ωB97M-V without VV10//ωB97X-D3(BJ) gives gaseous ZnMe(OAc) (name: (acetato)(methyl)zinc) a dipole moment of 0.77 D. scalar-relativistic r²SCAN gives a single gas-phase pair of neutral Se and Cs atoms (sign convention: + for a positive Cs end, state: lowest found) a dipole moment (0.3 Å apart) of -0.43 D, a dipole moment (0.35 Å apart) of -1.26 D, a dipole moment (0.4 Å apart) of -1.01 D, a dipole moment (0.45 Å apart) of -2.03 D, a dipole moment (0.5 Å apart) of -0.18 D and a dipole moment (0.6 Å apart) of 0.25 D. PBE0-D3(BJ) gives gaseous AlMe3(NCMe) (NCMe: acetonitrile) a dipole moment of 7.93 D, a HOMO energy of -6.52 eV, a calculated HOMO-LUMO gap of 5.70 eV, a zero-point energy of 402.4 kJ/mol, a standard entropy at 298 K of 450 J/(mol K) and a harmonic wavenumber of the strongest infrared band of 734 cm-1. ωB97M-V without VV10//ωB97X-D3(BJ) gives gaseous (SiH3)2O (name: disiloxane) a dipole moment of 0.32 D.